Task: estimate the r2SCAN shifted to the HSE06 gap result for trigonal K3InC12O12F18 (P-3, No. 147).
Answer: refractive index at 589 nm (across c) 1.44 and refractive index at 589 nm (along c) 1.47

Q: What does r2SCAN shifted to the HSE06 gap give for rhombohedral Li7AmO6 (R3, No. 146)?
A: The refractive index at 589 nm (across c) is 1.90 and the refractive index at 589 nm (along c) is 2.00.

Q: What does r2SCAN+rVV10 shifted to the HSE06 gap give for monoclinic C16H13ClOS (Cc, No. 9)?
A: The refractive index at 589 nm (along b) is 1.63, the refractive index at 589 nm (at 16° from c) is 1.95 and the refractive index at 589 nm (at 15° from a) is 2.79.

Task: estimate the r2SCAN+U+rVV10 shifted to the HSE06 gap result for monoclinic MnAl2I6Cl2 (C2/m, No. 12).
Answer: refractive index at 589 nm (at 22° from c) 1.93, refractive index at 589 nm (along b) 2.02 and refractive index at 589 nm (at 15° from a) 2.05

Task: estimate the r2SCAN shifted to the HSE06 gap + spin-orbit coupling result for tetragonal Bi3O2Se3 (I4/mmm, No. 139).
Answer: refractive index at 589 nm (across c) 3.58 and refractive index at 589 nm (along c) 3.71

Q: What does r2SCAN shifted to the HSE06 gap give for Pr3(BO3)2Cl3 (P63/m)?
A: The refractive index at 589 nm (across c) is 1.94 and the refractive index at 589 nm (along c) is 1.90.

Task: estimate the r2SCAN+rVV10 shifted to the HSE06 gap result for triclinic C12H9ClN2O4 (P-1, No. 2).
Answer: refractive index at 589 nm (at 35° from b) 1.58, refractive index at 589 nm (at 31° from c) 2.17 and refractive index at 589 nm (at 31° from a) 2.76

Task: estimate the r2SCAN shifted to the HSE06 gap result for orthorhombic BaUO4 (Pbcm, No. 57).
Answer: refractive index at 589 nm (along a) 2.09, refractive index at 589 nm (along b) 2.05 and refractive index at 589 nm (along c) 2.06